Crystal  Space group  System  Functional  Remark  Result
Al  Fm-3m  jump of one solute Ir atom into a neighboring Al vacancy, 2.83 Å jump with fractional vector 0, 0.5, 0.5  RPBE + a wind-force scattering model  the same calculation in r2SCAN missed its lab check  wind effective charge–resistivity product K for current along the hop direction (negative if the atom is pushed with the electrons) -680 micro-ohm cm
Ru2Si  Pnma  jump of one host Ru atom into a neighboring Ru vacancy, 2.75 Å jump with fractional vector -0.35, 0, 0.28, from the 4c Ru site whose nearest neighbor is Si at 2.45 Å to the 4c Ru site whose nearest neighbor is Si at 2.44 Å  PBEsol + a wind-force scattering model  the same calculation in r2SCAN missed its lab check; may depend on the cell's size; its sign is often wrong in transition metals  wind effective charge–resistivity product K for current along the hop direction (negative if the atom is pushed with the electrons) -43 micro-ohm cm
ruthenium metal  P63/mmc  migration of a substitutional Sn impurity atom into a neighboring V_Ru, d = 2.64 Å, Δ(x, y, z) = (0.33, 0.67, 0.5) in fractional coordinates  LAK + a wind-force scattering model  the same calculation in r2SCAN missed its lab check; its sign is often wrong in transition metals  wind effective charge–resistivity product K for current along the hop direction (negative if the atom is pushed with the electrons) 92 micro-ohm cm
zirconium monosilicide  Cmcm  migration of a lattice Si atom into a neighboring V_Si site, d = 2.44 Å, Δ(x, y, z) = (0, -0.16, -0.5) in fractional coordinates  LAK + a wind-force scattering model  the same calculation in r2SCAN missed its lab check; its sign is often wrong in transition metals  wind effective charge–resistivity product K for current along the hop direction (negative if the atom is pushed with the electrons) -93 micro-ohm cm
pentamolybdenum trisilicide  I4/mcm  migration of a lattice Si atom into a neighboring V_Si site, diffusion step between symmetry-related 8h Si positions 3.33 Å apart, shift of 0.17, -0.17, -0.5 in fractions of a, b, c  PBEsol + a wind-force scattering model  the same calculation in r2SCAN missed its lab check; the calculated sign isn't robust; its sign is often wrong in transition metals  wind effective charge–resistivity product K for current along the hop direction (negative if the atom is pushed with the electrons) -33 micro-ohm cm
Al3Ni2  P-3m1  migration of a lattice Ni atom into a neighboring V_Ni site, d = 4.15 Å, Δ(x, y, z) = (0.33, 0.67, 0.71) in fractional coordinates  RPBE + a wind-force scattering model  the same calculation in r2SCAN missed its lab check; its sign is often wrong in transition metals; the jump passes through an intermediate minimum  wind effective charge–resistivity product K for current along the hop direction (negative if the atom is pushed with the electrons) -282 micro-ohm cm
tantalum metal  Im-3m  migration of a substitutional Zr impurity atom into a neighboring V_Ta, d = 2.86 Å, Δ(x, y, z) = (0.5, 0.5, 0.5) in fractional coordinates  r2SCAN + a wind-force scattering model  this method missed its lab check; its sign is often wrong in transition metals  wind effective charge–resistivity product K for current along the hop direction (negative if the atom is pushed with the electrons) 88 micro-ohm cm
Ta2Si  I4/mcm  jump of one host Ta atom into a neighboring Ta vacancy, 3.23 Å jump with fractional vector 0, -0.33, 0.5  r2SCAN + a wind-force scattering model  this method missed its lab check; its sign is often wrong in transition metals  wind effective charge–resistivity product K for current along the hop direction (negative if the atom is pushed with the electrons) -97 micro-ohm cm; K (= ρ·Z_wind, j ∥ c, negative along the electron flow) -218 micro-ohm cm; electron-wind parameter K, effective wind charge number multiplied by resistivity, current in the basal plane perpendicular to c (negative sign: push along the electron flow) 92 micro-ohm cm